Computed values

[r2SCAN meta-GGA] Hf₃ZrO₈ (space group P1): calculated band gap = 4.65 eV